Simulation summary

Crystal	Space group	Theory	V/N [Å³/atom]
C$_5$HfSi$_4$	Imm2, #44	GFN1-xTB (tight binding)	12